DFT-HSE06 gives free-standing monolayer WSi2N4 a computed band gap of 2.64 eV.
r²SCAN+rVV10 predicts that the etch step (*Si)2(*SiCl)SiCl → the surface without it + SiCl2(g) (SiCl2 leaving, with its neighbour's Cl) on Si(100)-(2×1), with one Cl on each dimer atom (1.18 nm² cell) (remark: not checked against measurements) has a reaction energy (to the separated products, at the best site found) of 5.61 eV.
r²SCAN+rVV10//rev-vdW-DF2 predicts that the reaction Ru(PhEt)(chd)* → Ru(chd)* + PhEt* on Ru(0001) (PhEt: ethylbenzene, chd: 1,3-cyclohexadiene) (remark: this method puts whole depositions too far uphill) has a reaction energy (each species adsorbed separately) of -2.62 eV.
PBE0-D3(BJ)//ωB97X-D3(BJ) gives gaseous Sn(SiH3)3 (name: tris(silyl)tin) (remark: not checked against measurements) a vertical ionization energy of 7.42 eV, an adiabatic ionization energy of 6.79 eV, a vertical electron affinity of 1.70 eV, an adiabatic electron affinity of 2.56 eV and an anion vertical detachment energy of 3.26 eV.
DFT-PBEsol predicts that diffusion of the Si self-interstitial along the coincidence interface of Si-terminated CoSi2(111) with bcc Ta(110) (matched at 5:8 surface cells, rotated by 24.7°, Ta strained by 0.5% and -1.5%) (remark: the same calculation in r2SCAN missed its lab check; an idealized interface; metastable, as the host can rebuild around the defect; the defect's lowest form includes an antisite, and might come apart) has a migration barrier (along [-101]) of 0.46 eV, a migration barrier (along [1-21]) of 0.46 eV, a migration barrier in the easiest direction minus the bulk's of -2.33 eV and a migration barrier in the easiest direction minus the bulk's, plus the segregation energy of -2.75 eV.
optB88-vdW//rev-vdW-DF2 gives CHCHC* decomposition to CHC* and CH* over the Si-terminated (210) facet of TiSi (lattice parameters ordered b < c < a) (remark: not checked against measurements) a reaction energy (each species adsorbed separately) of 0.61 eV.
r²SCAN+rVV10 predicts that a top Ga atom (originally bonded to 5 F) on amorphous GaF3 (simulation cell with a 1.39 nm² cross-section parallel to the surface) (remark: one site of one small amorphous model) has a Bader charge of the Ga atom of 2.18 e and a length of the Ga atom's shortest bond to the surface of 1.83 Å.
DFT-r2SCAN gives an In atom (bonded to 5 O; 3.45 Å from the defect) at interstitial H (charge +1; as a hydroxyl; nearest metals Zn at 2.5 Å, Zn at 2.5 Å, Zn at 2.6 Å, Zn at 2.7 Å and Ga at 3.2 Å) in amorphous In-Ga-Zn oxide (In:Ga:Zn = 1:1:4) (remark: not checked against measurements; a learned potential made the glass; without the cell's charged background, about 0.2 eV higher per unit of positive charge; with the core hole its sign may differ) an initial-state In 1s binding-energy shift (relative to its element's mean in the defect-free film) of 0.15 eV and an initial-state In 1s binding-energy shift (relative to the same atom without the defect) of 0.16 eV.
DFT-r2SCAN predicts that Li on W's site in WC (P-6m2) (remark: not checked against measurements) has a solution energy (against bulk Li and bulk W) of 4.27 eV.
RPBE//rev-vdW-DF2 predicts that the reaction Ti(cyclo[CCHCHCHCH])* → Ti* + cyclo[CCHCHCHCH]* on Si-terminated C54-TiSi2(111) precovered with 8.8 Si per nm² (1.36 nm² of surface per periodic cell) (remark: the surface itself rearranges; the saddle is mainly another motion than the bond's breaking) has an activation barrier from the adsorbed reactant of 2.77 eV, a reverse activation barrier from the separately adsorbed products of 1.02 eV and an energy of the transition state less that on the clean surface, both relative to the gas of 0.37 eV.
r²SCAN+rVV10 gives aluminum- and scandium-doped Pca2_1 HfO2 with the two dopants on 3.12% and 3.12% of the cation sites respectively and 1.56% of the O sites vacant for charge compensation (zero external stress, random alloy modelled by one Hf30AlScO63 SQS) a volume per cation site of 32.96 Å³ and a mean polar displacement of the anions from their fluorite sites of 0.270 Å.
TASK on r²SCAN geometries predicts that hexagonal SiC (4H, P6₃mc) with 3.0×10²¹ N atoms/cm³ occupying 6.25% of the C positions (periodic neutral impurity centers of 3m symmetry, pseudo-cubic site with a first shell of 4 Si, pristine r2SCAN lattice vectors, non-SOC calculation) (remark: the same calculation in HSE06 missed its lab check; another form is close in energy, and other methods may prefer it) has an optical effective mass along c (undoped host with as many electrons in rigid bands) of 1.26 m_e and an optical effective mass perpendicular to c (undoped host with as many electrons in rigid bands) of 0.376 m_e.
r²SCAN+rVV10 predicts that a NaCl-type MgO–BeO superlattice with (001) orientation (2 and 1 cation planes in turn, stress-free, space group Cc, pseudocubic axes a ≤ b) (remark: not checked against measurements; the rock-salt cell is probably only metastable; functionals give different forms of the rock-salt cell; functionals give different space groups) has a mean polar displacement of Mg along a of 0.000 Å, a mean polar displacement of Mg along b of 0.091 Å, a mean polar displacement of Mg along c of 0.138 Å and an ionic polarization from formal charges of 55.1 μC/cm².
r²SCAN+rVV10 gives cleavage along the (0001) plane of molybdenum disulphide (P63/mmc) (2H, S/S termination, interplanar spacing 3.10 Å at the cut) a rigid separation energy (at a rigid opening of 0.15 Å) of 0.008 J/m², a rigid separation energy (at a rigid opening of 0.3 Å) of 0.026 J/m², a rigid separation energy (at a rigid opening of 0.45 Å) of 0.051 J/m², a rigid separation energy (at a rigid opening of 0.6 Å) of 0.078 J/m², a rigid separation energy (at a rigid opening of 0.64 Å) of 0.085 J/m² and a rigid separation energy (at a rigid opening of 0.8 Å) of 0.114 J/m².
RPA@PBEsol//r²SCAN+rVV10 predicts that AlCl3-adsorbed hydroxylated bixbyite In2O3 (111) surface, 3.4 bridging OH groups/nm² (molecular adsorbate, areal density 0.56 nm⁻²) (remark: not checked against measurements; counts from the monomer, though the vapour can be largely dimers; at best metastable, as a reacted form is lower in r2SCAN+rVV10) has an adsorption energy (negative if bound) of -2.93 eV.
DFT-PBEsol predicts that a 2-atom Pd cluster on bare θ-TaN(0001), ending in Ta (lowest flat-lying form) has a shortest Pd-Pd distance within the cluster of 2.95 Å, a shortest distance to a surface Ta atom of 2.58 Å, a net Bader charge on the cluster of -1.34 e, a net Hirshfeld spin moment on the cluster of 0.0 μB and an adhesion energy against the free cluster frozen in this shape (positive if bound) of 9.86 eV.
B2GP-PLYP-D3(BJ)//ωB97X-D3(BJ) predicts that the gas-phase dissociation SnH2(vinyl) → SnH2 + C2H3 (remark: not checked against measurements) has a bond dissociation energy at 0 K of 2.08 eV.
r²SCAN + a Boltzmann size-effect model gives Zr4Al3 (P6/mmm) ((11-20)-oriented single crystal, current direction [0001], completely diffuse boundary scattering at the surfaces) (remark: not checked against measurements; its bulk resistivity comes from a calculation that missed its lab check) a thin-film resistivity at 295 K (5 nm thick) of 18.1 μΩ cm, a thin-film resistivity at 295 K (10 nm thick) of 16.5 μΩ cm and a thin-film resistivity at 295 K (20 nm thick) of 15.6 μΩ cm.
r²SCAN+rVV10 predicts that polar Pca2₁ Hf0.5Zr0.5O2 with cation-site fractions of 6.25% Gd and 6.25% Ta (fully relaxed, one Hf14Zr14Gd2Ta2O64 special quasirandom structure (SQS), single-domain, x_1 along the long axis and x_3 along P, with P referenced to fluorite) (remark: not checked against measurements) has an elastic constant C44 of 90 GPa, an elastic constant C55 of 90 GPa and an elastic constant C66 of 129 GPa.
RPBE on rescaled rev-vdW-DF2 geometries gives substitutional W at the Si site 1.9 Å below the Co/Si-terminated CoSi2(110) surface (remark: the same calculation in rev-vdW-DF2 missed its lab check on pure metals) a substitution energy (W taken from solid W, Si returned to solid Si) of 0.80 eV and a segregation energy (from the like site 3.8 Å deep, negative if this site is favored) of -0.19 eV.
RPBE on r²SCAN+rVV10 geometries predicts that single V atom on freestanding monolayer 1H-MoS2 with a top-and-bottom S pair both substituted by O (remark: the same calculation in r2SCAN+rVV10 missed its lab check) has an energy relative to the free atom (at the transition state for passing through) of 0.54 eV and an energy relative to an adatom on the pristine sheet (at the transition state for passing through) of 2.56 eV.
r²SCAN + Boltzmann transport with electron-phonon scattering predicts that 1H-CaAlSi (remark: this method missed its lab check on Hall coefficients for a constant mean free path; the phonons aren't converged) has an ordinary weak-field Hall coefficient at 295 K (negative if electron-like) (field along a) of 0.354 ×10⁻¹⁰ m³/C, an ordinary weak-field Hall coefficient at 295 K (negative if electron-like) (field along c) of -2.43 ×10⁻¹⁰ m³/C, an ordinary weak-field Hall coefficient at 295 K (negative if electron-like) (averaged over directions) of -0.574 ×10⁻¹⁰ m³/C and a phonon-limited Hall mobility at 295 K (from the means over directions) of 1.2 cm²/(V s).
r²SCAN with half a core hole gives an O atom (neighbours Ga at 1.87 Å (which has 5 O), Zn at 1.92 Å (4 O), In at 2.04 Å (5 O); 2.71 Å from the defect) at an O vacancy (charge 0; the missing O was bonded to 1 In and 2 Ga; nearest metals In at 1.6 Å, Ga at 1.7 Å, Ga at 2.1 Å, Ga at 3.5 Å and Ga at 3.7 Å) in amorphous InGaZnO_x (In/Ga/Zn molar ratio 1/2/1) (1 eV smearing, energy calibration from the experimental ZnO peak position) (remark: not checked against measurements; a learned potential made the glass) a peak cross-section of the O K-edge absorption (1st of 3 peaks) of 0.78 Mb, a peak cross-section of the O K-edge absorption (2nd of 3 peaks) of 0.90 Mb and a peak cross-section of the O K-edge absorption (3rd of 3 peaks) of 0.44 Mb.
DFT-r2SCAN gives a Ga atom (bonded to 5 O; 3.99 Å from the defect) at interstitial H (charge -1; as H on metal; nearest metals Ga at 1.5 Å, Zn at 2.6 Å, Ga at 3.0 Å, Ga at 3.0 Å and Ga at 3.1 Å) in amorphous In-Ga-Zn oxide (In:Ga:Zn = 1:3:2) (remark: such values missed their lab check; a learned potential made the glass; usually not the lowest form at this charge) a quadrupole coupling C_Q of ⁷¹Ga of -12.6 MHz and a field-gradient asymmetry η of 0.11.
CCSD(T)//ωB97X-D3(BJ) gives the gas-phase dissociative electron attachment e⁻ + GaMeI2 → GaMeI + I⁻ (remark: not checked against measurements) a thermochemical threshold energy at 0 K of 0.13 eV.
LAK on r²SCAN geometries predicts that an O atom (bonded to 2 In and 1 Ga; 2.99 Å from the defect) at interstitial H (charge -1; as a hydroxyl; nearest metals Zn at 2.3 Å, In at 2.6 Å, Zn at 2.9 Å, In at 2.9 Å and Ga at 2.9 Å) in amorphous InGaZnO4 of low density (5.53 g/cm³) (remark: such values missed their lab check; a learned potential made the glass; metals trap two of the electrons, and in HSE06 such forms are almost never as stable as charge +1) has a quadrupole coupling C_Q of ¹⁷O of 4.59 MHz.
LAK on r²SCAN geometries predicts that SiGe:B (F-43m, N_B = 8.7×10²⁰ cm⁻³, 3.7% of Si sites) (non-SOC calculation, ordered alloy host at its undoped r2SCAN lattice constants, periodic neutral impurity array) (remark: not checked against measurements) has a dopant scattering potential for holes (rms matrix element times cell volume, between states 0.65 Å⁻¹ apart and 0.43 eV from the band edge) of 15 eV Å³.
r²SCAN+rVV10 gives AlN(10-10), with one F on each top Al and one H on each top N, after adsorbing 6.5 HF per nm² (simulation cell with a 0.93 nm² cross-section parallel to the surface) (remark: a rebuilt layer, which a real surface needn't reach) a mean Bader charge (added F bonded to 2 Al) of -0.92 e and a mean F-Al bond length (added F bonded to 2 Al) of 1.821 Å.
DFT-r2SCAN gives a near-interface O vacancy with 2 incorporated F atoms in an amorphous Al2O3/bixbyite In2O3(001) stack (at a depth of 7.3 Å from interface 1 in bixbyite In2O3) (remark: one site in one model; shallow levels aren't counted) a stable charge across the gap of bixbyite In2O3 of 0.00 e.
CCSD(T)//ωB97X-D3(BJ) gives the gas-phase dissociation GaH2(SiMe3) → GaH(SiMe3) + H (remark: not checked against measurements) a bond dissociation energy at 0 K of 3.32 eV.
PBEsol ΔSCF on HSE06 geometries predicts that the mean line of the regular O atoms inside the amorphous HfO2 in a stack of HfO2/Si(001) stack (remark: one small model of the interface) has a core-level O 1s binding energy (from the valence band maximum of Si, calibrated to one measured line) of 530.58 eV.
r²SCAN+rVV10 predicts that one Sb atom on free-standing single-layer h-BN with a tetravacancy (one N and its three neighbours) having 6 H-terminated rim atoms, one H each (remark: not checked against measurements; assumes that the spin changes freely) has a barrier to pass through the sheet from where it lands of 2.53 eV.